The (10-10) face of InBiO2 (#194) (8.7 Å film) was studied in r2SCAN+D3(BJ) (remark: doubtful: it includes the strain energy of another functional's geometry), where its surface energy per unit area equals 0.90 J/m2.

Bi substituting for Te (site 1 of 3) in Ca6SeTe5 (C2/m) (1 in 20) was studied in HSE, where its net μ_spin per cell equals 1 μB and its largest atomic spin magnetic moment equals 0.331 μB.

The (001) surface of LaO (I-43m) (11.1 Å film) was studied in GGA-PBEsol, where its surface energy per unit area equals 0.58 J/m2.

The (110) surface of Co2ZnSi (P4/mmm) (11.4 Å film) was studied in r2SCAN+rVV10, where its surface energy per unit area equals 2.35 J/m2.

The (110) face of NiAl5 (#123) (7.9 Å film) was studied in HSE, where its work function equals 4.50 eV.

The I_S defect (site 3 of 5) in a sheet of Mo3S5Te (1 in 15) was studied in GGA-PBEsol (remark: doubtful), where its work function equals 3.91 eV.

Sr2Ga6Al7Si (#1) (far pair) was studied in HSE12s, where its average DOS within approximately ±0.4 eV of the Fermi level equals 0.239 states/eV per atom.

Hf2Nb3MoN6 (#38) was studied in GGA-PBEsol, where its average DOS within approximately ±0.4 eV of the Fermi level equals 0.356 states/eV per atom.

NaSrLaF6 (#143) was studied in HSE, where its calculated max. energy gap near E_F equals 9.513 eV and its calculated ε(lowest unoccupied) − ε(highest occupied) equals 9.513 eV.

CrPdAs (P-62m) was studied in PET-OMat-S (machine-learned potential), where its cell volume per atom equals 15.5 Å^3/atom.

The V_Al× defect (site 1 of 4) in Al4PAs3 (#160) (32-atom cell, from the pure elements) was studied in DFT-LDA (remark: doubtful: it includes the strain energy of another functional's geometry), where its ΔE_f equals 4.71 eV.

The V_Hf× defect in ScHf2Fe9 (#166) (36-atom cell) was studied in TM, where its average DOS within approximately ±0.4 eV of the Fermi level equals 0.914 states/eV per atom, its spin polarization near the Fermi level equals -7.18 %, its net μ_spin per cell equals 51.27 μB and its largest atomic spin magnetic moment equals 2.337 μB.

The (101) face of Hf4SnGe (#124) (8.4 Å film) was studied in SevenNet-0 (machine-learned potential), where its surface energy per unit area equals 1.47 J/m2.

The (001) face of Ca2Pd2Au3 (#12) (12.8 Å film) was studied in GGA-PBEsol, where its surface energy per unit area equals 1.24 J/m2.

The (001) face of ScHfAg (#62) (12.0 Å film) was studied in HSE03 (remark: doubtful: it includes the strain energy of another functional's geometry), where its surface energy per unit area equals 2.17 J/m2.

Within HSE, the Cu_i× defect in cubic tripotassium bismuthide (32-atom cell) (remark: doubtful: the k-mesh, or the interpolation on it, may be too coarse) is found to have a calculated max. energy gap near E_F of 0.382 eV and a net μ_spin per cell of 1 μB.

The (100) face of V4Ru4Ir5 (#87) (14.5 Å film) was studied in HSE, where its calculated E_g equals 0.00 eV.

Within GGA-PBEsol, Pt8NaNi23 (#123) is found to have an average DOS within approximately ±0.4 eV of the Fermi level of 1.460 states/eV per atom, a spin polarization near the Fermi level of -50.48 % and a largest atomic spin magnetic moment of 0.825 μB.

Within MS1, Mg6SeS5 (Pm) is found to have a calculated E_g of 3.96 eV.

Within GGA-PBEsol, Zn substituting for Hg in Cs2HgF5 (P4/mmm) (1 in 4) is found to have an average DOS within approximately ±0.4 eV of the Fermi level of 0.452 states/eV per atom.

The Cu_Zn defect in CdZnO2 (#122) (1 in 8) was studied in vdW-DF-cx, where its net μ_spin per cell equals 1.074 μB and its largest atomic spin magnetic moment equals 0.573 μB.

A (100)-oriented film of ZrMo4 (about 7 Å thick ({210} on the underlying cubic axes), with Nb for the outermost Mo) was studied in GGA-PBEsol, where its average nearest-neighbor distance ⟨d_NN⟩ equals 2.631 angstrom, its thickness between the outermost atoms equals 5.995 angstrom and its distance from a substituent to the closest unsubstituted atom of the slab equals 2.544 angstrom.

The Pt_Ir defect (14-fold site) in RuIr2NiAl4 (#99) (1 in 8) was studied in r2SCAN+SOC, where its average DOS within approximately ±0.4 eV of the Fermi level equals 0.265 states/eV per atom.

A neutral Te-on-S antisite in Pb2SnS2Te (P-3m1) (24-atom cell, from the pure elements) was studied in HSE, where its ΔE_f equals 0.30 eV.

Within vdW-DF-cx, the Co_Pt defect in L12 TiPt3 (1 in 24) is found to have an average DOS within approximately ±0.4 eV of the Fermi level of 0.603 states/eV per atom.

Within HISS, the (11-20) face of SrTa2O6 (strontium metatantalate) (#162) (7.9 Å film) (remark: doubtful: it includes the strain energy of another functional's geometry) is found to have a surface energy per unit area of 1.08 J/m2.

The (10-10) face of BaRh2In (#194) (8.0 Å film) was studied in r²SCAN, where its average DOS within approximately ±0.2 eV of the Fermi level equals 0.817 states/eV per atom.

Within PBEsol+DMFT, the Zr_V defect in MgV2Ga4 (#139) (1 in 8) (remark: doubtful: the result may owe much to the strain of another method's geometry) is found to have a largest long-lived d-shell local moment in the paramagnetic state of 0.922 μB and a largest instantaneous d-shell magnetic moment of 2.118 μB.

Within GGA-PBEsol, the C_N defect (next to 3 Mo and 3 Ru) in Mo2CrRuN4 (#164) (1 in 16) is found to have an average DOS within approximately ±0.4 eV of the Fermi level of 0.629 states/eV per atom, a spin polarization near the Fermi level of 0.10 %, a net μ_spin per cell of 0.132 μB and a largest atomic spin magnetic moment of 1.051 μB.

Within GGA-PBEsol, Nb2VSe4 (C2/m) (remark: not the ground state) is found to have an average DOS within approximately ±0.2 eV of the Fermi level of 0.440 states/eV per atom, a spin polarization near the Fermi level of 30.45 % and a largest atomic spin magnetic moment of 1.819 μB.

Within GGA-PBEsol, Fe4Pt5Ni (#123) (remark: without LO-TO splitting) is found to have an ω_max(Γ) of 269 cm⁻¹.

Within TM, Ti5Sn3 (P63/mcm) is found to have an average DOS within approximately ±0.4 eV of the Fermi level of 0.907 states/eV per atom.